Computed values

Within a learned potential, quasi-harmonic to first order, on a structure that the potential relaxed and DFT didn't, Cu3Sb4Y3 in I-43d, #220 is found to have a direction-averaged linear CTE at 300 K (MLIP) of 12.7 ×10⁻⁶ K⁻¹, an average coefficient of linear thermal expansion between 300 and 1000 K from a machine-learned interatomic potential of 13.1 ×10⁻⁶ K⁻¹, a MLIP-predicted mode-averaged Gruneisen parameter at T = 300 K of 1.77, a thermal pressure coefficient at 300 K from a machine-learning potential of 3.28 MPa/K, a MLIP-predicted coefficient of thermal expansion αa at 300 K of 12.7 ×10⁻⁶ K⁻¹ and a b-axis CTE at 300 K (ML potential) of 12.7 ×10⁻⁶ K⁻¹.
Au2Ca3PdZn3 in P-62m, #189 was studied in PET-OMAD, quasi-harmonic to first order (on a structure that the potential relaxed and DFT didn't), where its direction-averaged linear CTE at 300 K (MLIP) equals 18.8 ×10⁻⁶ K⁻¹, its MLIP-predicted mode-averaged Gruneisen parameter at T = 300 K equals 1.76, its MLIP-predicted coefficient of thermal expansion αa at 300 K equals 33.0 ×10⁻⁶ K⁻¹, its b-axis CTE at 300 K (ML potential) equals 33.0 ×10⁻⁶ K⁻¹ and its linear thermal expansion coefficient αc at 300 K calculated with a machine learning interatomic potential equals -9.4 ×10⁻⁶ K⁻¹.
AlAuCa in Pnma, #62 was studied in a learned potential, quasi-harmonic to first order, on a structure that the potential relaxed and DFT didn't, where its direction-averaged linear CTE at 300 K (MLIP) equals 14.7 ×10⁻⁶ K⁻¹, its average coefficient of linear thermal expansion between 300 and 1000 K from a machine-learned interatomic potential equals 15.3 ×10⁻⁶ K⁻¹, its MLIP-predicted mode-averaged Gruneisen parameter at T = 300 K equals 1.76, its thermal pressure coefficient at 300 K from a machine-learning potential equals 3.26 MPa/K, its MLIP-predicted coefficient of thermal expansion αa at 300 K equals 17.2 ×10⁻⁶ K⁻¹ and its b-axis CTE at 300 K (ML potential) equals 9.7 ×10⁻⁶ K⁻¹.
Bi2LiNa in P4/mmm, #123 was studied in PET-OMAD, quasi-harmonic to first order (on a structure that the potential relaxed and DFT didn't), where its direction-averaged linear CTE at 300 K (MLIP) equals 24.2 ×10⁻⁶ K⁻¹, its MLIP-predicted mode-averaged Gruneisen parameter at T = 300 K equals 1.47, its MLIP-predicted coefficient of thermal expansion αa at 300 K equals 17.4 ×10⁻⁶ K⁻¹, its b-axis CTE at 300 K (ML potential) equals 17.4 ×10⁻⁶ K⁻¹ and its linear thermal expansion coefficient αc at 300 K calculated with a machine learning interatomic potential equals 37.9 ×10⁻⁶ K⁻¹.
GeY in Pnma, #62 was studied in a learned potential, quasi-harmonic to first order, on a structure that the potential relaxed and DFT didn't, where its direction-averaged linear CTE at 300 K (MLIP) equals 9.0 ×10⁻⁶ K⁻¹, its average coefficient of linear thermal expansion between 300 and 1000 K from a machine-learned interatomic potential equals 9.3 ×10⁻⁶ K⁻¹, its MLIP-predicted mode-averaged Gruneisen parameter at T = 300 K equals 1.26, its thermal pressure coefficient at 300 K from a machine-learning potential equals 2.00 MPa/K, its MLIP-predicted coefficient of thermal expansion αa at 300 K equals 8.6 ×10⁻⁶ K⁻¹ and its b-axis CTE at 300 K (ML potential) equals 10.7 ×10⁻⁶ K⁻¹.
Within PET-OMat, quasi-harmonic to first order (on a structure that the potential relaxed and DFT didn't), YZrSb in I4/mmm is found to have a direction-averaged linear CTE at 300 K (MLIP) of 11.0 ×10⁻⁶ K⁻¹, an average coefficient of linear thermal expansion between 300 and 1000 K from a machine-learned interatomic potential of 11.3 ×10⁻⁶ K⁻¹, a MLIP-predicted mode-averaged Gruneisen parameter at T = 300 K of 1.65, a MLIP-predicted coefficient of thermal expansion αa at 300 K of 12.2 ×10⁻⁶ K⁻¹, a b-axis CTE at 300 K (ML potential) of 12.2 ×10⁻⁶ K⁻¹ and a linear thermal expansion coefficient αc at 300 K calculated with a machine learning interatomic potential of 8.8 ×10⁻⁶ K⁻¹.
MgPd3 in Pm-3m, #221 was studied in a learned potential, quasi-harmonic to first order, on a structure that the potential relaxed and DFT didn't, where its direction-averaged linear CTE at 300 K (MLIP) equals 12.3 ×10⁻⁶ K⁻¹, its average coefficient of linear thermal expansion between 300 and 1000 K from a machine-learned interatomic potential equals 12.8 ×10⁻⁶ K⁻¹, its MLIP-predicted mode-averaged Gruneisen parameter at T = 300 K equals 2.07, its thermal pressure coefficient at 300 K from a machine-learning potential equals 5.43 MPa/K, its MLIP-predicted coefficient of thermal expansion αa at 300 K equals 12.3 ×10⁻⁶ K⁻¹ and its b-axis CTE at 300 K (ML potential) equals 12.3 ×10⁻⁶ K⁻¹.
BrCu5Te2 in P212121, #19 was studied in a learned potential, quasi-harmonic to first order, on a structure that the potential relaxed and DFT didn't, where its direction-averaged linear CTE at 300 K (MLIP) equals 18.4 ×10⁻⁶ K⁻¹, its MLIP-predicted mode-averaged Gruneisen parameter at T = 300 K equals 1.57, its thermal pressure coefficient at 300 K from a machine-learning potential equals 3.30 MPa/K, its MLIP-predicted coefficient of thermal expansion αa at 300 K equals 20.8 ×10⁻⁶ K⁻¹, its b-axis CTE at 300 K (ML potential) equals 4.6 ×10⁻⁶ K⁻¹ and its linear thermal expansion coefficient αc at 300 K calculated with a machine learning interatomic potential equals 30.0 ×10⁻⁶ K⁻¹.